Task: estimate the G0W0 from r²SCAN, with spin-orbit coupling where it matters, averaged at 300 K, over all directions result for sulvanite NbCu₃S₄ in P4̄3m, #215 (start: r²SCAN, carriers: holes).
Answer: G₀W₀ mean hole effective mass m_h* 1.04 m_0